DFT results

Y2Zn17 [R-3m] | PBEsol, quasi-harmonic to first order | average linear thermal expansion coefficient at 300 K (PBEsol) 18.7 10⁻⁶/K | PBEsol Grüneisen parameter γ at 300 K 2.01 | αV BT (300 K, PBEsol) 5.27 MPa/K